Relaxed structures from a DFT study of these cases:
- Cu on In's site with added H near the interface of amorphous HfO2 on amorphous In2O3
- Cu on In's site near the interface of amorphous HfO2 on amorphous In2O3

They can include metastable forms and reference structures, such as a clean host or a free molecule. Learned potentials proposed many of the starting structures, and made any amorphous part.

A periodic cell (CuHf40In51O158, charge +2, net moment 2 μB), relaxed in r2SCAN:
250
Lattice="11 0 0 0 11 0 0 0 26.2338" pbc="T T T"
O 10.883 9.509 0.015
Hf 7.709 8.168 0.232
Hf 5.498 5.542 0.273
O 9.518 7.186 0.286
O 5.843 9.5 0.25
O 10.954 4.582 0.418
O 1.075 0.854 0.548
O 3.814 6.506 0.536
In 9.829 0.247 0.625
O 7.74 0.874 0.731
In 1.75 5.719 0.675
O 2.713 3.701 0.979
O 2.794 9.714 1.124
In 5.744 0.37 1.385
In 0.764 2.904 1.359
In 4.32 8.332 1.422
O 3.798 1.303 1.587
O 6.445 7.259 1.655
O 8.649 9.357 1.701
O 9.909 2.002 1.871
In 10.695 8.38 1.917
In 7.941 2.889 2.006
O 5.569 4.651 2.045
O 1.482 7.33 2.114
In 2.14 0.19 2.453
O 6.121 2.054 2.629
In 4.213 3.103 2.673
O 1.03 4.827 2.868
O 8.27 4.762 2.947
O 0.189 10.254 3.063
O 5.631 10.208 3.242
O 1.375 1.997 3.262
In 6.519 5.937 3.403
O 4.231 7.546 3.405
In 7.46 9.175 3.362
In 10.143 5.378 3.563
In 2.362 6.502 3.794
O 10.014 7.505 3.764
In 10.303 1.462 3.889
O 8.269 2.028 4.082
O 3.531 4.52 4.158
O 7.131 7.557 4.527
O 2.678 10.598 4.496
In 6.367 0.974 4.565
O 4.383 1.988 4.642
In 1.605 3.643 4.61
O 10.461 3.471 4.765
In 4.221 9.072 4.858
In 0.782 9.631 5.016
O 7.872 10.428 4.987
O 2.226 8.101 5.313
O 6.432 4.966 5.363
In 8.306 3.585 5.518
O 1.327 5.625 5.542
O 9.196 5.527 5.615
O 10.698 0.512 5.68
In 8.95 7.562 5.665
In 4.817 3.689 5.807
In 3.245 0.879 6.127
O 5.088 10.642 6.204
O 6.733 2.337 6.253
O 1.9 2.611 6.415
O 10.364 8.943 6.475
O 4.61 7.883 6.64
In 8.967 10.59 6.696
In 10.77 5.009 6.9
In 6.052 6.348 7.017
In 2.655 6.746 6.982
O 4.196 5.184 7.21
O 7.527 7.994 7.177
In 0.329 1.678 7.436
O 9.686 3.199 7.427
O 4.25 2.304 7.484
O 1.904 10.912 7.579
In 5.706 9.351 7.856
In 6.072 1.43 8.013
O 1.526 5.052 8.115
O 10.038 6.516 8.211
O 10.184 0.193 8.338
O 7.442 10.774 8.275
In 2.928 3.612 8.434
O 7.288 5.31 8.518
In 0.418 9.3 8.484
O 1.769 7.726 8.603
O 4.747 0.022 9.096
In 8.22 7.279 9.065
O 5.926 7.782 9.208
O 1.435 2.221 9.298
In 8.742 3.639 9.316
O 6.874 2.606 9.468
In 2.58 0.411 9.556
In 0.612 6.142 9.615
O 9.619 8.941 9.617
In 6.032 4.497 10.02
In 8.871 10.972 9.979
O 4.036 4.15 10.069
O 10.387 4.519 10.166
O 1.279 10.023 10.397
O 9.414 1.901 10.669
Cu 4.988 7.705 10.836
In 0.359 2.897 11.087
O 8.031 7.407 11.117
O 4.354 9.394 11.077
In 5.163 0.367 11.155
O 3.357 1.223 11.357
O 7.729 4.305 11.351
O 0.593 7.147 11.41
O 5.616 6.001 11.46
O 1.661 4.571 11.616
In 9.81 8.262 11.724
In 2.048 8.731 11.81
In 3.657 5.093 11.928
O 6.911 0.745 12.013
O 9.06 10.237 11.992
O 3.507 7.231 12.103
In 8.247 2.594 12.402
In 7.562 6.041 12.565
O 0.874 1.562 12.757
O 10.19 3.658 12.934
In 0.163 5.503 12.866
O 4.55 3.45 13.022
In 2.909 2.222 13.169
O 0.257 9.026 13.256
In 10.55 10.955 13.322
O 9.5 6.828 13.358
In 7.435 10.27 13.406
O 6.168 8.452 13.49
O 3.127 9.239 13.575
O 9.197 1.451 13.98
O 7.121 3.175 14.137
O 3.919 5.677 14.103
O 1.613 3.792 14.245
Hf 4.231 7.701 14.154
O 6.636 5.829 14.397
O 3.741 0.972 14.621
Hf 0.045 2.628 14.611
O 0.751 6.32 14.742
O 8.832 9.324 14.712
Hf 5.373 4.112 14.774
O 6.048 8.388 14.992
In 2.284 10.467 14.974
Hf 10.447 7.944 15.115
O 6.919 0.283 15.177
O 0.523 0.565 15.181
Hf 2.395 5.358 15.513
Hf 7.939 2.146 15.687
O 9.594 3.579 15.669
O 1.154 8.85 15.743
O 3.581 3.709 15.925
O 3.312 7.226 15.97
O 9.093 6.428 16.134
Hf 7.089 6.756 16.229
Hf 4.925 0.602 16.304
O 5.915 2.579 16.308
O 3.79 9.864 16.407
O 9.238 0.791 16.626
O 0.879 2.526 16.633
O 5.679 5.317 16.599
Hf 8.187 10.053 16.584
O 9.869 8.905 16.968
Hf 9.341 4.731 17.305
Hf 2.395 8.53 17.321
O 7.065 8.451 17.275
O 1.875 5.072 17.411
Hf 0.151 0.853 17.46
O 8.029 3.209 17.548
O 6.392 10.963 17.562
O 3.621 1.198 17.69
Hf 2.595 3.086 17.698
Hf 6.235 4.017 17.996
O 1.368 10.305 17.984
O 0.829 7.416 18.115
O 7.599 5.676 18.152
O 4.412 3.487 18.563
O 10.637 4.478 18.747
O 8.545 10.11 18.796
O 1.478 1.649 18.982
O 10.048 1.557 19.04
Hf 10.256 8.588 18.976
Hf 6.526 9.673 19.087
O 3.182 8.988 19.208
Hf 2.91 0.104 19.415
Hf 1.284 5.805 19.365
O 5.844 7.851 19.466
O 3.225 6.216 19.637
O 2.137 3.861 19.657
O 9.031 7.277 19.776
O 4.95 10.7 19.906
Hf 0.217 2.944 20.143
O 6.175 4.48 20.07
Hf 7.153 6.414 20.216
Hf 8.942 0.533 20.416
O 10.562 9.991 20.374
Hf 4.115 3.672 20.537
O 7.22 1.776 20.58
O 0.471 7.505 20.592
Hf 4.049 7.651 20.581
O 3.676 1.694 20.778
O 7.203 10.222 21.009
O 0.305 4.941 21.16
O 8.476 5.141 21.246
O 1.989 10.717 21.239
O 9.58 2.474 21.33
Hf 5.639 0.771 21.529
O 5.504 6.617 21.562
Hf 7.488 3.478 21.8
Hf 9.905 6.55 21.849
Hf 0.893 9.111 21.829
O 1.094 2.473 21.982
O 3.216 4.716 21.982
O 7.84 7.575 21.968
O 5.399 2.851 22.125
O 2.78 8.021 22.102
O 9.281 0.139 22.375
O 10.023 8.537 22.667
O 4.27 10.922 22.725
Hf 2.502 1.079 22.822
Hf 8.039 9.556 22.881
Hf 1.331 4.457 23.012
O 6.508 4.762 23.194
O 0.624 6.462 23.194
Hf 10.242 1.777 23.271
Hf 6.569 6.772 23.408
O 6.784 0.301 23.485
O 8.226 2.754 23.487
Hf 4.471 4.399 23.607
O 6.166 8.808 23.616
O 0.825 0.558 23.771
O 3.02 2.824 23.808
O 9.171 6.283 23.884
O 1.175 9.009 23.884
O 10.766 3.651 23.991
O 4.638 6.407 24.075
Hf 2.652 7.29 24.087
O 2.521 5.224 24.475
Hf 5.046 10.297 24.529
Hf 10.466 7.873 24.716
O 8.568 9.016 24.802
O 3.152 0.44 24.857
O 9.383 1.109 25.006
O 3.542 8.915 24.95
Hf 7.453 1.762 25.085
In 9.398 4.73 25.301
O 4.989 3.886 25.504
O 6.927 6.551 25.458
O 5.504 1.13 25.563
O 1.251 7.309 25.623
Hf 1.798 10.121 25.577
In 3.566 2.257 25.869
O 7.867 3.56 26.148

A periodic cell (CuHf40In51O158, charge +1, net moment 1 μB), relaxed in r2SCAN:
250
Lattice="11 0 0 0 11 0 0 0 26.2338" pbc="T T T"
O 10.905 9.504 0.038
Hf 5.41 5.53 0.206
Hf 7.728 8.225 0.236
O 5.867 9.51 0.236
O 9.522 7.194 0.279
O 10.984 4.582 0.401
In 9.838 0.246 0.601
O 1.103 0.839 0.562
O 3.806 6.57 0.626
O 7.745 0.895 0.725
In 1.73 5.76 0.747
O 2.731 3.72 0.983
O 2.833 9.68 1.156
In 5.761 0.381 1.39
In 0.782 2.913 1.383
In 4.416 8.372 1.55
O 3.803 1.3 1.587
O 8.67 9.403 1.706
O 6.552 7.44 1.842
O 9.931 1.987 1.859
In 7.96 2.853 2.007
O 5.561 4.693 1.998
In 10.653 8.401 1.971
O 1.41 7.324 2.219
In 2.162 0.165 2.474
O 6.122 2.067 2.645
In 4.218 3.108 2.671
O 1.018 4.796 2.873
O 8.289 4.716 2.955
O 0.212 10.226 3.128
O 5.627 10.143 3.176
O 1.385 1.971 3.271
In 7.423 9.012 3.348
In 6.563 5.889 3.392
O 4.231 7.517 3.499
In 10.146 5.356 3.631
O 9.79 7.461 3.719
In 10.318 1.397 3.871
In 2.37 6.467 3.852
O 8.276 1.92 4.083
O 3.508 4.496 4.166
O 2.7 10.536 4.494
In 6.354 0.884 4.57
O 4.349 1.951 4.612
In 1.58 3.607 4.643
O 10.424 3.431 4.719
O 7.005 7.475 4.697
O 7.872 10.301 4.939
In 4.242 9.018 4.972
In 0.837 9.631 5.107
O 6.444 4.855 5.296
O 2.271 8.053 5.402
In 8.316 3.493 5.519
O 1.251 5.59 5.546
O 10.723 0.492 5.687
O 9.181 5.484 5.713
In 8.908 7.535 5.706
In 4.812 3.623 5.801
In 3.235 0.851 6.107
O 5.107 10.615 6.147
O 6.687 2.289 6.229
O 1.854 2.559 6.431
O 10.333 8.895 6.459
In 8.991 10.622 6.623
In 6.084 6.309 6.835
O 4.668 7.9 6.865
In 10.779 4.918 6.999
In 2.659 6.691 7.054
O 4.22 5.164 7.151
O 7.498 7.954 7.329
O 9.689 3.072 7.39
In 0.364 1.554 7.525
O 4.213 2.268 7.473
O 1.889 10.853 7.508
In 5.835 9.351 7.944
In 5.998 1.387 8.03
O 1.607 5 8.122
O 7.465 10.874 8.074
O 10.174 6.462 8.273
O 10.147 0.061 8.376
In 2.969 3.556 8.516
In 0.329 9.192 8.523
O 7.082 5.486 8.551
O 1.705 7.67 8.596
O 4.714 10.884 9.028
In 8.393 7.121 9.064
O 6.861 2.65 9.345
In 8.804 3.33 9.345
O 1.544 2.112 9.381
In 2.647 0.264 9.504
In 0.782 6.027 9.741
O 9.58 8.8 9.714
O 10.492 4.3 9.919
O 6.645 9.143 9.968
In 8.619 10.72 9.966
In 6.06 4.467 10.08
O 4.069 4.031 10.183
O 1.24 9.973 10.32
O 4.315 8.099 10.465
O 9.348 1.669 10.673
Cu 6.108 7.548 10.946
In 0.358 2.874 11.143
O 7.995 7.022 11.148
O 3.249 7.292 11.084
In 5.194 10.285 11.128
O 7.811 4.084 11.299
O 3.499 0.461 11.429
O 1.675 4.769 11.493
O 0.412 7.126 11.458
O 5.719 5.839 11.69
In 9.632 8.185 11.831
In 1.824 8.705 11.809
In 3.68 5.289 11.937
O 6.649 0.609 11.978
O 8.87 10.128 12.053
In 7.949 2.24 12.258
In 7.795 5.596 12.738
O 1.103 1.696 12.763
In 3.237 1.952 12.801
O 10.238 3.736 12.851
O 5.558 9.025 12.879
In 0.27 5.54 12.997
O 4.381 3.597 13.09
O 0.164 9.044 13.284
O 9.482 6.781 13.46
O 2.983 9.069 13.46
In 7.181 10.114 13.45
In 10.246 10.855 13.526
O 9.203 1.577 13.898
O 7.04 3.143 14.009
O 3.985 6.084 14.073
O 1.487 4.128 14.296
Hf 0.141 2.709 14.496
O 6.832 5.691 14.545
Hf 4.426 8.115 14.543
O 3.724 0.982 14.563
O 8.854 9.427 14.706
Hf 5.379 4.185 14.774
O 0.83 6.551 14.789
In 2.224 10.489 14.757
O 0.489 0.601 15.113
O 6.926 0.345 15.161
Hf 10.459 8.001 15.194
O 6.252 8.289 15.296
Hf 2.465 5.53 15.514
Hf 7.97 2.204 15.591
O 9.626 3.613 15.605
O 1.168 8.97 15.757
O 3.586 3.838 15.896
O 3.885 9.761 16.02
Hf 4.932 0.632 16.204
O 5.91 2.615 16.243
O 9.177 6.507 16.233
O 3.374 7.258 16.231
Hf 7.107 6.807 16.334
O 9.201 0.816 16.581
O 0.917 2.527 16.563
Hf 8.123 10.078 16.579
O 5.662 5.36 16.665
O 9.928 9.085 16.986
Hf 9.37 4.74 17.266
Hf 2.357 8.603 17.337
Hf 0.145 0.877 17.398
O 1.839 5.105 17.387
O 8.026 3.231 17.465
O 6.288 10.816 17.496
O 3.614 1.142 17.591
Hf 2.591 3.149 17.63
O 7.383 8.403 17.579
Hf 6.244 4.024 17.991
O 1.409 10.395 17.986
O 0.815 7.492 18.113
O 7.639 5.637 18.225
O 4.424 3.412 18.54
O 10.639 4.497 18.737
O 8.538 10.258 18.815
O 1.503 1.713 18.935
O 10.076 1.591 19.013
Hf 10.203 8.639 18.976
Hf 6.561 9.674 19.116
O 3.221 9.048 19.188
Hf 1.276 5.844 19.344
Hf 2.926 0.164 19.399
O 5.823 7.873 19.511
O 2.147 3.911 19.622
O 3.211 6.254 19.643
O 9.04 7.301 19.837
O 4.97 10.76 19.894
Hf 0.239 2.972 20.115
O 6.131 4.511 20.071
Hf 7.145 6.432 20.221
Hf 8.951 0.592 20.41
O 10.555 10.017 20.374
Hf 4.103 3.689 20.506
O 7.218 1.81 20.57
O 0.476 7.543 20.599
Hf 4.041 7.678 20.593
O 3.662 1.72 20.786
O 7.199 10.251 21.038
O 0.311 4.981 21.146
O 1.992 10.732 21.223
O 9.592 2.509 21.31
O 8.457 5.167 21.266
Hf 5.64 0.79 21.525
O 5.487 6.641 21.613
Hf 7.476 3.5 21.802
Hf 9.892 6.585 21.844
Hf 0.887 9.143 21.837
O 1.101 2.507 21.968
O 3.207 4.725 21.967
O 7.829 7.603 21.983
O 5.393 2.876 22.118
O 2.771 8.034 22.12
O 9.28 0.168 22.371
O 10.02 8.563 22.677
O 4.278 10.934 22.723
Hf 2.498 1.089 22.811
Hf 8.043 9.583 22.885
Hf 1.314 4.481 22.998
O 6.513 4.768 23.221
O 0.577 6.472 23.228
Hf 10.243 1.8 23.255
Hf 6.603 6.773 23.445
O 6.787 0.309 23.499
O 8.216 2.75 23.467
Hf 4.46 4.401 23.576
O 0.812 0.569 23.723
O 6.19 8.808 23.653
O 3.02 2.824 23.808
O 9.1 6.317 23.897
O 1.179 9.015 23.902
O 10.745 3.682 23.974
Hf 2.659 7.302 24.102
O 4.667 6.387 24.165
O 2.527 5.239 24.443
Hf 5.055 10.305 24.533
Hf 10.472 7.889 24.729
O 8.6 9.066 24.821
O 3.138 0.429 24.856
O 3.561 8.916 24.942
O 9.389 1.133 24.999
Hf 7.453 1.778 25.081
In 9.404 4.762 25.317
O 4.968 3.862 25.477
O 5.501 1.137 25.566
O 6.89 6.59 25.552
O 1.276 7.327 25.648
Hf 1.833 10.084 25.622
In 3.546 2.242 25.87
O 7.884 3.563 26.142

A periodic cell (CuHf40In51O158, charge +1, net moment 1 μB), relaxed in r2SCAN:
250
Lattice="11 0 0 0 11 0 0 0 26.2338" pbc="T T T"
O 10.914 9.507 0.024
Hf 5.378 5.497 0.166
Hf 7.749 8.219 0.242
O 5.857 9.501 0.25
O 9.536 7.216 0.312
O 10.97 4.587 0.368
O 1.113 0.853 0.549
In 9.835 0.24 0.607
O 3.797 6.553 0.641
O 7.734 0.9 0.729
In 1.711 5.762 0.738
O 2.729 3.722 0.978
O 2.816 9.685 1.143
In 5.753 0.383 1.381
In 0.771 2.921 1.353
In 4.4 8.374 1.498
O 3.803 1.304 1.579
O 8.683 9.456 1.693
O 9.931 2 1.839
O 6.609 7.513 1.901
In 7.959 2.865 1.977
O 5.577 4.733 1.99
In 10.649 8.43 1.957
O 1.387 7.33 2.218
In 2.154 0.184 2.449
O 6.111 2.102 2.614
In 4.213 3.138 2.632
O 0.974 4.804 2.838
O 8.263 4.681 3.089
O 0.21 10.257 3.125
O 5.649 10.198 3.217
O 1.375 1.995 3.26
In 6.544 5.963 3.391
In 7.462 9.047 3.362
O 4.238 7.568 3.475
In 10.151 5.441 3.628
O 9.748 7.534 3.723
In 2.38 6.514 3.834
In 10.325 1.424 3.861
O 8.285 1.913 4.025
O 3.475 4.561 4.114
In 6.356 0.934 4.514
O 2.696 10.592 4.505
O 4.333 2.022 4.584
In 1.559 3.649 4.603
O 10.412 3.469 4.746
O 7 7.534 4.749
In 4.248 9.092 4.929
O 7.865 10.332 4.973
In 0.827 9.667 5.095
In 8.282 3.603 5.343
O 6.395 4.949 5.288
O 2.267 8.101 5.376
O 1.214 5.64 5.504
O 10.738 0.539 5.693
In 4.751 3.741 5.734
O 9.166 5.549 5.684
In 8.897 7.591 5.766
In 3.216 0.934 6.109
O 6.719 2.399 6.119
O 5.101 10.734 6.143
O 1.839 2.62 6.406
O 10.342 8.946 6.478
In 9.014 10.669 6.631
In 6.069 6.388 6.843
O 4.65 8.014 6.844
In 10.736 4.93 6.958
In 2.611 6.752 7.027
O 4.197 5.291 7.121
O 4.24 2.438 7.39
O 9.631 3.12 7.437
O 7.446 7.977 7.418
In 0.35 1.646 7.522
O 1.913 10.933 7.576
In 6.054 1.516 7.839
In 5.774 9.505 7.871
O 1.565 5.036 8.085
O 7.46 10.918 8.057
O 10.11 6.482 8.232
O 10.182 0.134 8.384
In 2.964 3.629 8.507
O 7.144 5.38 8.545
O 1.694 7.706 8.603
In 0.407 9.303 8.569
O 4.718 0.198 8.973
In 8.371 7.145 9.129
O 1.507 2.197 9.343
In 8.711 3.489 9.354
In 2.661 0.385 9.601
O 6.671 2.51 9.561
In 0.713 6.057 9.693
O 9.611 8.883 9.685
O 6.057 8.97 9.94
O 10.436 4.391 9.994
In 8.731 10.857 9.97
In 6.029 4.571 10.13
O 4.056 4.151 10.151
O 1.403 9.969 10.415
O 9.355 1.829 10.633
O 6.689 10.098 10.655
In 5.523 0.982 10.834
In 0.353 2.874 11.102
O 3.535 7.272 11.14
O 7.967 7.269 11.146
O 7.806 4.288 11.285
Cu 5.436 7.7 11.266
O 3.558 1.15 11.37
O 0.476 7.132 11.438
O 1.641 4.683 11.516
O 5.686 5.893 11.755
In 9.712 8.265 11.808
In 2.049 8.557 11.806
In 3.617 5.312 11.98
O 8.989 10.257 12.034
O 6.827 1.083 12.362
In 8.281 2.61 12.439
O 0.913 1.56 12.749
In 7.641 5.925 12.725
O 10.214 3.674 12.875
In 0.206 5.497 12.935
In 2.979 2.224 13.101
O 4.467 3.632 13.101
O 5.844 8.633 13.142
O 0.237 9.031 13.277
In 7.176 10.185 13.253
O 9.499 6.801 13.409
In 10.405 10.922 13.412
O 3.138 8.995 13.515
O 9.257 1.559 14.017
O 3.982 6.04 14.141
O 7.182 3.416 14.158
O 1.616 3.883 14.204
O 3.641 0.959 14.599
Hf 0.118 2.626 14.603
O 6.707 5.985 14.571
O 8.806 9.34 14.641
O 0.779 6.386 14.742
Hf 4.586 8.055 14.66
Hf 5.401 4.277 14.801
In 2.247 10.358 14.784
O 6.894 0.327 15.126
O 0.518 0.511 15.149
Hf 10.457 7.994 15.127
Hf 2.447 5.49 15.526
Hf 7.941 2.175 15.63
O 9.677 3.615 15.651
O 1.217 8.78 15.723
O 6.247 8.411 15.805
O 3.598 3.824 15.914
O 3.889 9.706 16.044
Hf 4.923 0.579 16.188
O 5.909 2.572 16.265
O 9.229 6.506 16.261
O 3.375 7.148 16.325
Hf 7.16 6.799 16.456
Hf 8.082 10.029 16.482
O 9.148 0.785 16.582
O 0.894 2.434 16.598
O 5.716 5.32 16.703
O 10.039 9.295 16.886
Hf 9.403 4.713 17.298
Hf 0.115 0.734 17.389
O 1.768 5.038 17.377
Hf 2.311 8.485 17.387
O 8.053 3.199 17.488
O 6.259 10.678 17.467
O 3.667 1.132 17.619
Hf 2.58 3.093 17.638
O 7.822 8.327 17.777
O 1.538 10.372 17.869
Hf 6.256 3.959 18.009
O 0.693 7.463 18.159
O 7.661 5.586 18.26
O 4.411 3.41 18.544
O 10.627 4.429 18.79
Hf 9.93 8.579 18.811
O 8.494 10.338 18.803
O 1.509 1.634 18.941
O 10.096 1.518 19.025
Hf 6.579 9.631 19.118
O 3.189 8.986 19.224
Hf 2.934 0.107 19.368
Hf 1.231 5.798 19.384
O 5.843 7.796 19.429
O 2.138 3.852 19.63
O 3.179 6.215 19.617
O 9.085 7.142 19.908
O 4.976 10.694 19.888
Hf 0.251 2.891 20.121
O 6.136 4.447 20.093
Hf 7.154 6.369 20.244
O 10.514 9.846 20.25
Hf 8.951 0.558 20.407
Hf 4.093 3.63 20.507
O 7.214 1.755 20.573
Hf 4.047 7.616 20.569
O 0.542 7.371 20.699
O 3.674 1.661 20.781
O 7.194 10.193 21.047
O 0.308 4.878 21.191
O 1.95 10.692 21.207
O 9.591 2.448 21.321
O 8.442 5.097 21.314
Hf 5.632 0.734 21.517
O 5.505 6.614 21.614
Hf 7.467 3.439 21.816
Hf 0.863 9.056 21.754
Hf 9.908 6.501 21.853
O 1.098 2.419 21.981
O 3.212 4.686 21.966
O 7.828 7.561 21.992
O 5.387 2.818 22.138
O 2.803 7.976 22.114
O 9.338 0.078 22.351
O 10.029 8.491 22.664
O 4.277 10.866 22.711
Hf 2.491 1.015 22.804
Hf 8.059 9.523 22.876
Hf 1.326 4.407 23.021
O 6.507 4.718 23.243
Hf 10.252 1.726 23.258
O 0.551 6.379 23.3
O 6.798 0.27 23.491
O 8.237 2.72 23.485
Hf 6.625 6.726 23.461
Hf 4.46 4.35 23.571
O 6.208 8.759 23.68
O 0.831 0.528 23.794
O 2.993 2.783 23.798
O 9.06 6.28 23.922
O 1.182 8.966 23.854
O 10.765 3.593 23.993
Hf 2.665 7.266 24.083
O 4.684 6.334 24.188
O 2.543 5.203 24.453
Hf 5.061 10.265 24.525
Hf 10.482 7.848 24.72
O 3.159 0.387 24.843
O 8.618 9.032 24.814
O 3.563 8.877 24.941
O 9.37 1.066 24.99
Hf 7.443 1.732 25.07
In 9.4 4.682 25.261
O 4.955 3.804 25.477
O 5.496 1.101 25.552
O 6.877 6.582 25.596
Hf 1.819 10.056 25.571
O 1.296 7.341 25.651
In 3.513 2.205 25.857
O 7.875 3.54 26.135

A periodic cell (CuHf40In51O158, charge -1, net moment 1 μB), relaxed in r2SCAN:
250
Lattice="11 0 0 0 11 0 0 0 26.2338" pbc="T T T"
O 10.899 9.522 0.034
O 9.54 7.149 0.215
Hf 7.71 8.224 0.18
O 5.923 9.516 0.185
Hf 5.575 5.544 0.329
O 0.045 4.621 0.421
In 9.863 0.281 0.615
O 1.09 0.843 0.594
In 1.85 5.761 0.598
O 3.927 6.551 0.609
O 7.761 0.914 0.742
O 2.754 3.722 1.013
O 2.87 9.666 1.163
In 5.765 0.36 1.375
In 0.796 2.952 1.439
O 3.809 1.297 1.601
In 4.458 8.362 1.599
O 6.523 7.274 1.696
O 8.698 9.318 1.657
O 9.921 2.027 1.901
In 10.722 8.321 1.925
In 7.936 2.909 2.057
O 5.629 4.604 2.084
O 1.515 7.251 2.143
In 2.159 0.151 2.477
O 6.138 1.982 2.682
In 4.228 3.079 2.708
O 1.04 4.739 2.937
O 8.296 4.808 2.91
O 5.544 9.957 3.017
O 0.238 10.152 3.064
O 1.387 1.945 3.29
In 7.454 9.081 3.281
In 6.518 5.917 3.472
O 4.308 7.397 3.521
In 10.164 5.285 3.654
In 2.382 6.405 3.838
O 10.048 7.412 3.768
In 10.29 1.449 3.91
O 8.266 2.086 4.139
O 3.542 4.483 4.192
O 2.703 10.495 4.479
In 6.371 0.934 4.606
O 4.351 1.974 4.64
O 7.181 7.542 4.567
In 1.63 3.568 4.683
O 7.974 10.471 4.711
O 10.489 3.405 4.817
In 4.271 8.967 4.957
In 0.846 9.552 5.029
O 6.447 4.902 5.386
O 2.292 8.002 5.37
O 10.769 0.454 5.646
O 1.328 5.539 5.62
In 8.314 3.518 5.673
O 9.248 5.424 5.723
In 9.003 7.458 5.671
In 4.823 3.609 5.859
O 5.112 10.657 6.005
In 3.242 0.8 6.111
O 6.67 2.32 6.3
O 1.899 2.493 6.441
O 10.387 8.871 6.435
In 9.046 10.556 6.507
O 4.72 7.843 6.765
In 10.82 4.809 7.043
In 6.091 6.17 7.112
In 2.658 6.651 7.062
O 4.209 5.092 7.233
O 7.632 7.702 7.26
O 9.665 2.983 7.43
In 0.375 1.525 7.532
O 1.87 10.811 7.524
O 4.253 2.193 7.564
O 7.406 10.597 7.694
In 6.027 1.165 7.936
In 5.942 9.072 8.037
O 1.632 4.926 8.191
O 10.292 6.501 8.172
O 10.121 0.043 8.348
O 7.4 4.873 8.496
In 3.065 3.543 8.614
In 0.342 9.138 8.55
O 1.794 7.64 8.669
O 4.67 10.677 8.924
In 8.486 6.944 9.044
O 5.991 7.051 9.183
O 1.552 2.117 9.367
In 8.592 3.252 9.369
In 2.651 0.244 9.486
O 7.156 1.574 9.63
In 0.721 5.984 9.745
O 9.566 8.778 9.698
O 10.325 4.308 9.862
In 8.63 10.806 9.891
O 6.854 9.51 9.994
O 4.273 4.237 10.15
In 6.121 5.148 10.215
O 1.291 9.948 10.353
O 9.469 1.715 10.834
Cu 6.218 7.943 10.911
In 5.518 10.939 10.906
In 0.272 2.91 11.086
O 8.176 6.724 11.108
O 3.649 0.809 11.241
O 7.535 3.995 11.272
O 1.578 4.665 11.397
O 0.329 7.13 11.427
In 9.54 8.212 11.809
In 3.561 5.14 11.919
O 5.558 6.367 11.935
O 3.12 7.161 11.9
In 1.758 8.689 11.904
O 8.762 10.164 12.097
O 5.607 9.17 12.243
In 7.929 2.211 12.3
O 6.497 0.768 12.487
O 1.042 1.853 12.772
In 8.22 5.342 12.841
In 3.174 1.936 12.88
O 10.036 4.026 12.894
In 0.375 5.645 13.011
O 4.381 3.569 13.059
Hf 4.578 7.725 13.328
O 0.147 9.107 13.296
O 9.53 6.927 13.527
O 3.134 9.176 13.464
In 7.045 10.026 13.576
In 10.191 10.901 13.562
O 9.254 1.688 13.95
O 7.088 3.209 14.044
O 4.049 5.913 14.212
O 1.46 4.203 14.269
O 6.891 5.687 14.401
O 3.757 0.993 14.617
Hf 0.126 2.782 14.554
O 6.121 8.265 14.666
Hf 5.356 4.239 14.753
O 0.86 6.628 14.822
O 8.829 9.501 14.771
In 2.322 10.444 14.86
O 0.544 0.628 15.101
Hf 10.446 8.054 15.212
O 6.924 0.382 15.264
Hf 7.95 2.298 15.638
Hf 2.489 5.634 15.612
O 9.615 3.731 15.655
O 1.168 9.005 15.807
O 3.552 3.877 15.935
Hf 6.968 6.986 16.027
O 9.054 6.638 16.191
Hf 4.916 0.719 16.33
O 5.895 2.73 16.27
O 0.921 2.579 16.538
O 3.324 7.179 16.529
O 3.754 10.027 16.477
O 9.247 0.953 16.604
O 5.692 5.481 16.555
Hf 8.167 10.224 16.65
O 9.892 9.125 17.022
Hf 9.301 4.9 17.283
O 7.052 8.618 17.26
Hf 0.153 0.945 17.42
O 1.735 5.114 17.428
Hf 2.422 8.659 17.363
O 7.998 3.356 17.492
O 6.364 0.131 17.642
O 3.63 1.344 17.729
Hf 2.568 3.224 17.663
Hf 6.211 4.178 17.958
O 0.78 7.527 18.14
O 1.272 10.421 18.138
O 7.584 5.768 18.223
O 4.374 3.678 18.548
O 10.557 4.578 18.775
O 8.516 10.245 18.839
O 1.452 1.798 18.942
O 10.043 1.636 19.04
Hf 10.277 8.731 18.996
Hf 6.5 9.782 19.099
Hf 1.246 5.907 19.345
O 3.16 9.106 19.28
Hf 2.878 0.239 19.409
O 5.833 7.953 19.474
O 2.103 3.968 19.679
O 3.192 6.275 19.695
O 9.054 7.389 19.796
O 4.921 10.809 19.924
Hf 0.19 3.055 20.125
O 6.157 4.565 20.079
Hf 7.164 6.506 20.174
Hf 8.926 0.644 20.43
O 10.525 10.104 20.44
Hf 4.077 3.815 20.523
O 7.199 1.877 20.601
O 0.482 7.627 20.624
Hf 4.039 7.737 20.57
O 3.663 1.824 20.767
O 7.169 10.327 21.035
O 0.277 5.06 21.182
O 1.975 10.852 21.25
O 9.56 2.588 21.329
O 8.446 5.254 21.27
Hf 5.601 0.886 21.518
O 5.508 6.691 21.551
Hf 7.458 3.583 21.801
Hf 9.892 6.665 21.84
Hf 0.893 9.234 21.839
O 1.074 2.6 21.997
O 3.186 4.804 22.032
O 7.839 7.691 21.969
O 5.368 2.96 22.137
O 2.795 8.137 22.101
O 9.246 0.257 22.398
O 4.265 0.043 22.749
O 10.032 8.642 22.684
Hf 2.466 1.173 22.846
Hf 8.034 9.652 22.883
Hf 1.297 4.556 23.028
O 6.497 4.833 23.226
O 0.637 6.571 23.226
Hf 10.218 1.9 23.272
Hf 6.556 6.845 23.372
O 6.787 0.368 23.539
O 8.181 2.811 23.483
Hf 4.464 4.461 23.625
O 6.174 8.878 23.618
O 0.78 0.668 23.738
O 3.016 2.89 23.854
O 9.18 6.373 23.865
O 1.196 9.113 23.884
O 10.72 3.776 24.006
O 4.615 6.482 24.028
Hf 2.674 7.371 24.05
O 2.496 5.303 24.533
Hf 5.057 10.364 24.529
Hf 10.497 7.951 24.697
O 8.604 9.097 24.806
O 3.119 0.469 24.891
O 3.578 8.966 24.919
O 9.395 1.22 25.033
Hf 7.461 1.842 25.105
In 9.415 4.9 25.402
O 6.918 6.6 25.445
O 4.992 3.944 25.521
O 5.501 1.191 25.595
O 1.325 7.452 25.643
Hf 1.853 10.08 25.655
In 3.569 2.282 25.893
O 7.872 3.65 26.185
